Calculations on a (11-20) film of AgZnGa (thickness ≈ 9 Å) with r2SCAN yield a work function of 4.38 eV.
Calculations on Sc4RhInGa2 [R-3m, rhombohedral] with MACE-MPA-0 (machine-learned potential) yield a lowest optical phonon at the zone centre (negative if imaginary) of 13.51 cm⁻¹.
Calculations on a neutral Cu vacancy (next to 3 Al and 9 Cu) in Ag2Cu3Al2 [R3m] (28-atom cell, from the pure elements) with PBEsol yield a formation energy of 1.14 eV.
With r2SCAN, we obtain for IrCo [P-3m1] a density of states within about 0.2 eV of the Fermi level of 0.915 states/eV per atom, a mean Fermi velocity of 3.800 10⁵ m/s, a spin polarisation near the Fermi level of -6.57 % and a largest spin moment on one atom of 1.930 μB.
With r2SCAN, we obtain for an iridium-for-platinum substitution (next to 1 Al, 2 Ge, 4 Pt and 4 Sc) in Sc2Pt4AlGe [Amm2, orthorhombic] (1/12 substitution) a density of states within about 0.4 eV of the Fermi level of 0.331 states/eV per atom.
Calculations on Rh3Sn [P6_3/mmc, hexagonal] with PBEsol+DMFT yield a largest lasting moment of a d shell in the paramagnet of 0.072 μB, a largest instantaneous moment of a d shell of 1.238 μB and a mass enhancement of the quasiparticles of 1.178.
Calculations on an arsenic-for-sulfur substitution (site 2 of 3) in ordered CdS0.75Te0.25 [R3m, rhombohedral] (1/12 substitution) with HSE06 yield a calculated gap between filled and empty levels of 0.000 eV.
With r2SCAN, we obtain for SmAu2Si2 [I4/mmm] a density of states within about 0.2 eV of the Fermi level of 1.038 states/eV per atom, a spin polarisation near the Fermi level of 73.53 % and a largest spin moment on one atom of 5.313 μB.
With HSE06, we obtain for antifluorite Rb2O (110) (film thickness 19.0 Å) a calculated smallest direct gap of 1.792 eV.
With PBEsol, we obtain for Ti3TaIn2 [P4/mmm] a density of states within about 0.4 eV of the Fermi level of 0.884 states/eV per atom.
With HSE06, we obtain for Sr3Si2As4 (001) [C2/c, monoclinic] (film thickness 6.2 Å) an electron affinity of 2.81 eV.
Calculations on a sheet of YZnPS with r2SCAN+D3(BJ) yield an electron affinity of 5.02 eV.